DFT results

tetragonal PdAgMn4Nb6 (I4/mmm) / BLYP (remark: doubtful: it includes the strain energy of another functional's geometry) / excess enthalpy over a mechanical mixture of P4/mmm Nb3Mn2Pd and P4/mmm Nb3Mn2Ag: 4.744 meV atom⁻¹